lead disulfide [I4/mcm, No. 140] / r2SCAN / ΔEf: -0.4 eV/atom
AsNOTh2 [P3m1, No. 156] / r2SCAN+D3(BJ)-ATM / calculated bandgap energy: 1.2 eV
Ba2SrCa3As6 [R32] / SCAN / alloy formation enthalpy from the P-6m2 parent compounds BaCaAs2 and SrCaAs2: 6.751 meV per atom
GeNiPtSi [Pmc21, No. 26] / HSE06 / ΔEf: -0.5 eV/atom
BaCuGa [P-6m2] / r2SCAN / V/N: 27 Å³ per atom
InNi2SbTi2 [I-42d, No. 122] / r2SCAN+rVV10 / directionally averaged hole effective mass (harmonic mean): 0.892 m₀
niobium indium carbide MAX phase / r2SCAN / electronic density of states near the Fermi level (within about 0.2 eV): 0.434 states/eV per atom
CHfSV [P-6m2, No. 187] / PBEsol / resistivity ρ at 300 K: 49 μΩ cm